Computed values

DFT (r2SCAN) gives the (010) In2MgSr8 surface in Immm, No. 71 (film thickness 9.6 Å) a work function of 2.5 eV.

DFT (PBEsol) predicts that the (001) surface of RuPt2 in I4/mmm (5.8 Å film) has a work function of 5.5 eV.

hybrid DFT (HSE06) predicts that the (100) BCaNRu surface in P4/nmm, No. 129 (film thickness 3.6 Å) has a work function of 2.8 eV.

WC gives the (10-10) AlCo4W surface in P-3m1, No. 164 (film thickness 8.0 Å) (remark: doubtful) a work function of 4.3 eV.

hybrid DFT (HSE06) gives a (10-11)-oriented film of Fe3GeSn (ca. 8 Å thick, in the ordered crystal's own setting) (remark: doubtful) a work function of 4.6 eV.

DFT (PBEsol) predicts that a (010)-oriented film of Co6HfZn5 (approx. thickness: 12 Å, orientation: {110} (parent cubic basis), substitution: Hg for outermost Zn) has a work function of 4.7 eV.

optB88-vdW predicts that a (11-20) film of SrAl (about 9 Å thick) has a work function of 3.3 eV.

DFT (r2SCAN) gives the (100) surface of Ag3In in Pmmn (4.7 Å film) a work function of 4.2 eV.